DFT results

crystal	space group	method	remark	result	experiment
Sr2RuHgO6	C2/m	HSE06	doubtful	calculated energy gap 0.57 eV	-
As1 Ga2 O8 Ta1	Cmmm	SevenNet-l3i5 (machine-learned potential)	-	atomic volume 10.7 A^3/atom	-
Li5 P1 Te1	P4/mmm	r2SCAN	without LO-TO splitting	highest optical phonon frequency at Γ 444 cm-1	-
wurtzite GaSb	-	r²SCAN+rVV10	doubtful: it includes the strain energy of another functional's geometry	E_f -0.19 eV per atom	GaSb (zincblende, F-43m): formation enthalpy -43.9 kJ/mol (300 K)